First-principles data

hydroxylated (101) surface of α-cristobalite SiO₂, 4.9 OH nm⁻², all single silanols, reaction O-Zr(C5H5)(NMe2)2* + NH3 → O-Zr(C5H5)(NH2)(NMe2)* + HNMe2 (co-reactant's ligand exchange; following O-H* + ZrCp(NMe2)3 → O-Zr(C5H5)(NMe2)2* + HNMe2; the grafted Zr is bonded to one O of the surface), lateral cell area of 1.63 nm² by RPBE//r²SCAN+rVV10 (remark: r2SCAN+rVV10 missed its lab check on barriers; a barrierless path may exist; a higher saddle may lie on the way; a lower path may exist; other bonds change too) => activation barrier from an intermediate 1.58 eV, saddle-point energy relative to the separated reactants 0.82 eV, E_a,rev (from an intermediate) 0.15 eV, energetic span δE, max(E_j − E_i) with state j after state i, desorption included 1.58 eV
H-covered Si(001)-2×1 with unrebonded SB steps, reaction PH3(g) + H* → PH2* + H2(g) (exchange with a surface group; the two bonds swap partners) at a surface Si atom at a step's edge, 4.73 nm² cell by HSE06-D3(BJ)//r²SCAN+rVV10 (remark: not checked against measurements) => activation energy from the adsorbed state 2.18 eV, saddle-point energy relative to the separated reactants 1.89 eV, ΔE‡_rev (adsorbed products) 2.16 eV, energetic span δE, max(E_j − E_i) with state j after state i, desorption included 2.18 eV
a-Si₃N₄ slab terminated by NH₂ (4.3 nm⁻²) and NH (4.3 nm⁻²), reaction toluidine → C7H8N* + H* (by N-H scission, opening one of the surface's Si-N bonds; toluidine = p-toluidine), slab cell with a surface area of 1.16 nm² by rev-vdW-DF2//r²SCAN+rVV10 (remark: r2SCAN+rVV10 missed its lab check on barriers; its edge-sharing tetrahedra may be unusually reactive; one patch of a glass that a learned potential made; the slab has a lower form) => activation barrier from the adsorbed state 1.48 eV, E_TS − E(separated reactants) 0.65 eV
Si(001)-(2×1) with all other surface sites capped by Cl, reaction C2H2(g) → C2H2* (addition to dangling bonds; one C atom bonds to each site) at the two atoms of one dimer (bare Ge and bare Ge), lateral cell area of 2.36 nm² by ωB97M-V//r²SCAN+rVV10 with a CCSD(T) cluster correction (remark: r2SCAN+rVV10 missed its lab check on barriers) => activation energy from the adsorbed state 0.37 eV, saddle-point energy relative to the separated reactants -0.34 eV, energy barrier of the reverse step 1.88 eV